DFT results

transition-state theory on r²SCAN+rVV10 gives the reaction HfCp(NMe2)3 → C11H22HfN3* + H* (by C-H scission; HfCp(NMe2)3 = (cyclopentadienyl)tris(dimethylamido)hafnium) at a full inhibitor layer of ethanol (bound by EtOH → C2H5O* + ½ H2; 6.7 per nm²) on bare W(110) (1.48 nm² cell, gas at 10 Pa) (remark: not checked against measurements; a product has no bond to the surface, and might desorb; an unconfirmed saddle; with estimated vibrations) a log10 of the reverse rate constant in s⁻¹ at 250 °C of -1.4.